Computed values

With r²SCAN, we obtain for Sc4SnS2 in R-3m an energy of formation of -1.36 eV per atom.